Calculated properties

- Sn(AsO4)(OH)·H2O (P-1): r2SCAN+rVV10 self-trapped hole (STH) binding energy 1.29 eV, hole polaron level depth (ε_pol − E_VBM) 2.91 eV, STH level depth on oxygen 2.91 eV